r2SCAN predicts that Ag16 Sb1 Se32 Y15(1-11) surface [#1] has a surface formation energy of 0.53 J m-2.

r2SCAN+U predicts that ferberite (iron tungstate) has a ρ of 7.46 g/cc and a formation energy with respect to competing phases of -78 meV/atom. In experiments on FeWO4 (P2/c), the density is 7.549 g/cm³ (ferberite, X-ray).

r2SCAN+rVV10 gives Co1 N2 Ti4 [#63] (remark: the magnetic order is undecided) a magnetic moment per atom of 0.00 Bohr magnetons per atom.

r2SCAN gives O9 Pb3 Ti2 Zr1(010) surface [#25] a surface formation energy of 0.82 J m-2.

r2SCAN predicts that Ni12SiAs3 [P4/mmm] has a computed bandgap of 0.00 eV.

r2SCAN predicts that zinc tungstate (ZnWO4) [#13] has a self-trapped electron level depth of 0.68 eV and a self-trapping energy of the electron polaron of 0.10 eV.

HSE06 predicts that Ga6 La4 O15 [#46] has a computed bandgap of 4.75 eV.

r2SCAN predicts that As5 Re4 S4 [#216] has a magnetic moment per atom of 0.00 Bohr magnetons per atom.

r2SCAN predicts that B3 Re7 [#186] has a volume of 11.9 Å³ per atom.

r2SCAN+D4 gives germanium selenide (GeSe) [#63] a barrier height for layer gliding of 5.41 meV Å⁻² and a sliding barrier ΔE_slide (larger value if there are two inequivalent gaps) of 5.41 meV Å⁻².

the study of adsorption in HSE06 (starting from r2SCAN's structures) predicts that In6 O12 Te1(0001) surface [#148] (remark: at this coverage) has an E_ads(H) from HSE06 of -0.25 eV.

r2SCAN+rVV10 gives In2BiTe [P4/mmm] a magnetic moment per atom of 0.00 Bohr magnetons per atom.

r2SCAN+DMFT at 600 K with a fixed double counting predicts that Mn3 Si1 W2 [#194] (double counting: fixed, kelvin: 600) has a smaller of the magnetic-ion shares of the valence and conduction band edge states in DMFT, taken as 0 when no gap exists or a wide band sets it of 0.00 %.

r2SCAN predicts that Cu1 Si2 Tb1 [#63] has a volume of 16.8 Å³ per atom.

r2SCANh predicts that Zn8(TeO)(O2)7 [R3] has a computed Eg^SOC of 2.81 eV, a ρ of 5.73 g/cc and a formation energy with respect to competing phases of 587 meV/atom.

r2SCAN, against HSE06's band edges gives the H interstitial in zinc-blende gallium nitride [#216] a donor depth below Ec of 0.39 eV, an ionization energy of the deepest defect level, measured from the nearer band edge of 0.39 eV, an acceptor transition level relative to the valence band maximum of 2.61 eV and a formation energy of H_i⁺ at the VBM of 0.27 eV.